Computed values

When P at a vacancy trap on the Ti sublattice of TiSi (Pnma) (P surrounded by 2 Si and 6 Ti, one Si atom transferred from the Si to the Ti sublattice) is calculated with PBEsol on rescaled r2SCAN geometries (remark: not checked against measurements), the E_b of interstitial P to the vacancy (no ZPE, E_b > 0 for attraction) is 2.94 eV and the energy released when the vacancy captures an interstitial P atom (positive if exothermic, with r²SCAN zero-point correction) is 2.95 eV.